| Formula | Case | Method | Remark | Common logarithm of the rate constant of the back reaction in s⁻¹ per site, at 300 °C and unit coverages |
|---|---|---|---|---|
| the reaction RuCl(CO)2* → Ru(CO)2* + Cl* on Ru(0001) | - | harmonic transition-state theory on optB88-vdW//rev-vdW-DF2 | the same calculation in rev-vdW-DF2 missed its lab check on barriers; a ligand is bound by another atom than usual | 9.5 |
| surface reaction SiH₄(ads) + Cl(ads) → SiH₃(ads) + HCl(ads) on Mo(321) bearing 7.2 preadsorbed Cl per nm² | slab cell with a surface area of 1.11 nm² | harmonic transition-state theory on rev-vdW-DF2 | this method missed its lab check on clean surfaces' barriers; the barrier may be far too high, as the path may not begin at the reactant's lowest pose; the layer rearranges into a higher form than its reference, and a lower one may exist; the path's real top is probably higher; a lower path, on which other bonds change too, may exist; only an estimate, as no saddle converged | -10.6 |